Simulation summary

* Ru(0001) surface with a 1/4 ML p(2×2) oxygen adlayer in hcp hollow sites, intact adsorbed MeNH2, adsorbate coverage of 0.99 per nm²: r2SCAN on r2SCAN+rVV10 geometries WF after adsorption 4.32 eV
* bare Cu(111), adsorbed product of the step Ni(CO)4 → Ni(CO)3* + CO*, coverage 1.14 per nm²: r2SCAN on r2SCAN+rVV10 geometries (remark: the product may have lower forms) WF after adsorption 5.21 eV
* bare Pd(111), intact adsorbed pyridine, coverage 0.95 per nm²: r2SCAN on r2SCAN+rVV10 geometries WF after adsorption 4.46 eV
* bare TiSi2 (001) substrate (C54 phase), intact adsorbed SO2, adsorbate coverage of 0.64 per nm²: r2SCAN on r2SCAN+rVV10 geometries (remark: the thin slab distorts; the surface is metastable, as it has a lower form; at best metastable, as a reacted form is lower) WF after adsorption 3.94 eV
* bare TiN (100) substrate, adsorbed product of the step Ta(NtBu)(NEt2)3 → Ta(NtBu)(NEt2)2* + NEt2*, adsorbate coverage of 0.86 per nm²: r2SCAN on r2SCAN+rVV10 geometries (remark: the product may have lower forms) WF after adsorption 2.17 eV
* θ-TaN(0001), with a full layer of NH in the places of the next N, adsorbed product of the step N-H* + MoO2Cl2 → N-MoO2Cl* + HCl, adsorbate coverage of 1.12 per nm²: r2SCAN on r2SCAN+rVV10 geometries (remark: an idealized termination; the program warned about the relaxation's electronic state; the product may have lower forms) WF after adsorption 4.85 eV
* bare (110)-oriented molybdenum surface, intact adsorbed SiH3, adsorbate coverage of 0.89 per nm²: r2SCAN on r2SCAN+rVV10 geometries (remark: at best metastable, as a reacted form is lower) WF after adsorption 4.51 eV
* bare Co(0001), adsorbed product of the step OMe* → O* + CH3* (earlier: OMe is adsorbed alone), coverage 1.19 per nm²: r2SCAN on r2SCAN+rVV10 geometries (remark: the product may have lower forms) WF after adsorption 4.77 eV
* bare Ta(110), reacted SiH2Cl2 (split into SiH (on Ta), H (on Ta) and 2 × Cl (on Ta)), coverage 0.81 per nm²: r2SCAN on r2SCAN+rVV10 geometries (remark: other products may be lower) WF after adsorption 4.68 eV
* bare (111)-oriented platinum surface, reacted GaMe3 (split into CH3Ga (on Pt) and 2 × CH3 (on Pt)), adsorbate coverage of 0.94 per nm²: r2SCAN on r2SCAN+rVV10 geometries (remark: other products may be lower) WF after adsorption 4.82 eV